Formula	Symmetry	System	Functional	Remark	Result
TiCo2Se3	P21/m	sheet, 1 layer	DFT (r2SCAN)	doubtful	near-Fermi-level density of states (DOS, window half-width ≈ 0.2 eV) 0.338 states/eV per atom
Zr2InN	R-3m	(11-20) facet, 9.8 Å slab	DFT (r2SCAN)	-	near-Fermi-level density of states (DOS, window half-width ≈ 0.2 eV) 0.425 states/eV per atom
Nb2Se	P4/nmm	-	r²SCAN+D3(BJ)	-	near-Fermi-level density of states (DOS, window half-width ≈ 0.2 eV) 0.581 states/eV per atom
LaNi2In	R-3m	(11-20) facet, 4.4 Å slab	DFT (PBEsol)	doubtful: the average over energy may be far from the value at the Fermi level itself, and can even change the other way	near-Fermi-level density of states (DOS, window half-width ≈ 0.2 eV) 0.790 states/eV per atom
Rh2CoSe6	-	(100)-oriented slab, slab thickness of about 9 Å, indexed in the ordered cell, Se atoms nearest the surface replaced with Te	HSEsol+SOC	doubtful: the average over energy may be far from the value at the Fermi level itself, and can even change the other way	near-Fermi-level density of states (DOS, window half-width ≈ 0.2 eV) 0.570 states/eV per atom
SnSi4C	Imm2	-	PBEsol+D3	-	near-Fermi-level density of states (DOS, window half-width ≈ 0.2 eV) 0.176 states/eV per atom
TiRuRhAl	F-43m	(110) surface, 4.3 Å film	DFT (PBEsol)	-	near-Fermi-level density of states (DOS, window half-width ≈ 0.2 eV) 0.716 states/eV per atom
RuPt3	P4/mmm	(110) facet, 9.7 Å slab	hybrid DFT (HSE06)	doubtful	near-Fermi-level density of states (DOS, window half-width ≈ 0.2 eV) 0.774 states/eV per atom
Co2Pt2Ni5	C2/m	(001) facet, 10.8 Å slab	hybrid DFT (HSE06)	-	near-Fermi-level density of states (DOS, window half-width ≈ 0.2 eV) 0.249 states/eV per atom; electron spin polarization in an energy window around EF -24.86 %; maximum local spin moment 2.377 Bohr magnetons
Ta2Nb	P-3m1	(10-10) surface, 4.0 Å film	DFT (r2SCAN)	-	near-Fermi-level density of states (DOS, window half-width ≈ 0.2 eV) 1.582 states/eV per atom
Sc5PdGa4	P4/mmm	(101) facet, 13.0 Å slab	DFT (PBEsol)	-	near-Fermi-level density of states (DOS, window half-width ≈ 0.2 eV) 0.665 states/eV per atom
Rh4Ni5	I4/mmm	(100) facet, 11.6 Å slab	DFT (PBEsol)	-	near-Fermi-level density of states (DOS, window half-width ≈ 0.2 eV) 1.775 states/eV per atom; electron spin polarization in an energy window around EF -25.85 %; maximum local spin moment 0.821 Bohr magnetons
RuSnSe	P21/c	(001) facet, 8.8 Å slab	DFT (PBEsol)	-	near-Fermi-level density of states (DOS, window half-width ≈ 0.2 eV) 0.613 states/eV per atom
Ir2CoNi	-	(100)-oriented slab, approximately 7 Å thick, with Fe on the outermost Co sites	HSE12	doubtful	near-Fermi-level density of states (DOS, window half-width ≈ 0.2 eV) 0.263 states/eV per atom; electron spin polarization in an energy window around EF 3.74 %
Ca4YSe5	I4/mmm	(001) facet, 14.6 Å slab	hybrid DFT (HSE06)	-	near-Fermi-level density of states (DOS, window half-width ≈ 0.2 eV) 0.141 states/eV per atom
Ta4WRu	P4/mmm	-	hybrid DFT (HSE06)	-	near-Fermi-level density of states (DOS, window half-width ≈ 0.2 eV) 0.413 states/eV per atom
Zr2Ag3	I4/mmm	(110) facet, 7.1 Å slab	HSE03	-	near-Fermi-level density of states (DOS, window half-width ≈ 0.2 eV) 0.754 states/eV per atom
TaMo3C2N2	P-6m2	-	TM	-	near-Fermi-level density of states (DOS, window half-width ≈ 0.2 eV) 0.250 states/eV per atom
ZrAuGa	Pnma	(001) surface, 11.8 Å film	N12	-	near-Fermi-level density of states (DOS, window half-width ≈ 0.2 eV) 0.877 states/eV per atom
FeCo5	P4/mmm	(110) facet, 5.2 Å slab	DFT (PBEsol)	-	near-Fermi-level density of states (DOS, window half-width ≈ 0.2 eV) 1.324 states/eV per atom; electron spin polarization in an energy window around EF -75.20 %; maximum local spin moment 2.880 Bohr magnetons
FePdNi4	C2/m	(110) surface, 9.6 Å film	DFT (LDA)	-	near-Fermi-level density of states (DOS, window half-width ≈ 0.2 eV) 1.212 states/eV per atom; electron spin polarization in an energy window around EF -70.75 %; maximum local spin moment 2.939 Bohr magnetons
SrCuMnTe3	P21/m	(001) facet, 9.0 Å slab	r²SCAN+rVV10	-	near-Fermi-level density of states (DOS, window half-width ≈ 0.2 eV) 0.462 states/eV per atom; electron spin polarization in an energy window around EF 81.06 %; maximum local spin moment 4.355 Bohr magnetons
CaMgIn	P4/nmm	(001) facet, 16.4 Å slab	DFT (r2SCAN)	doubtful	near-Fermi-level density of states (DOS, window half-width ≈ 0.2 eV) 0.544 states/eV per atom
BaNi2Si	P63/mmc	-	DFT (r2SCAN)	-	near-Fermi-level density of states (DOS, window half-width ≈ 0.2 eV) 0.702 states/eV per atom
InSnSb	R3m	(11-20) facet, 4.2 Å slab	hybrid DFT (HSE06)	doubtful	near-Fermi-level density of states (DOS, window half-width ≈ 0.2 eV) 0.355 states/eV per atom
Ti2V2CN3	R-3m	(11-20) facet, 4.4 Å slab	DFT (PBEsol)	-	near-Fermi-level density of states (DOS, window half-width ≈ 0.2 eV) 0.594 states/eV per atom
SrIrSi	P213	(001) facet, 12.9 Å slab	DFT (r2SCAN)	-	near-Fermi-level density of states (DOS, window half-width ≈ 0.2 eV) 0.475 states/eV per atom
Zr3RhN	Cmcm	(110) facet, 6.2 Å slab	hybrid DFT (HSE06)	-	near-Fermi-level density of states (DOS, window half-width ≈ 0.2 eV) 0.335 states/eV per atom
alpha-UB2C	-	-	SG4	-	near-Fermi-level density of states (DOS, window half-width ≈ 0.2 eV) 1.098 states/eV per atom
Ba2MoO4	I4/mmm	(001) surface, 6.7 Å film	DFT (PBEsol)	-	near-Fermi-level density of states (DOS, window half-width ≈ 0.2 eV) 0.488 states/eV per atom
Ni3GeSi	P-6m2	(11-20) surface, 9.5 Å film	mBEEF	-	near-Fermi-level density of states (DOS, window half-width ≈ 0.2 eV) 0.572 states/eV per atom
YbPdPb	P-62m	-	DFT (PBEsol)	-	near-Fermi-level density of states (DOS, window half-width ≈ 0.2 eV) 2.599 states/eV per atom